Computed values

formula & symmetry & functional & result \\
\hline
CdHe$_2$TiF$_6$ & Fm$\bar{3}$m, #225 & DFT (LDA) & K$_0$ 89 GPa \\
Cd$_2$GaBiO$_6$ & R3, #146 & PBE0+SOC & lowest optical phonon frequency at Γ (imaginary shown as negative) 93.71 cm⁻¹ \\